First-principles data

[HSE06] LuNbSi in P4/nmm (remark: without LO-TO splitting): ω_max(Γ) = 327 1/cm
[r²SCAN+D3(BJ)] W3MoS5Se3 in P3m1, +0.8% strain applied along the [11-20] axis (remark: without LO-TO splitting): ω_max(Γ) = 465 1/cm
[SevenNet-0 (machine-learned potential)] BeCdZn2S4 in R3m (remark: without LO-TO splitting): ω_max(Γ) = 587 1/cm
[r2SCAN] Ca2LaTaO6 in P21/c (remark: without LO-TO splitting): ω_max(Γ) = 763 1/cm